DFT results

At the DFT-r2SCAN level, tungsten segregated at the Mo(110)∥Ti(0001) coincidence interface (most stable site, solute coverage 1 per 1.05 nm², surface-cell ratio 15:14, rotation angle 0.4°, Ti strain 1.4% and -0.6%) (remark: an idealized interface, with no sites tried inside the Ti; the partner has distorted; a lower, rearranged form isn't counted) shows a distance from the W solute to the nearest Ti atom of 2.57 Å, a distance from the W solute to the nearest Mo atom of 2.66 Å, a Hirshfeld-partitioned magnetic moment of solute W of 0.05 μB and a volume of the Voronoi polyhedron around the W solute of 15.5 Å^3.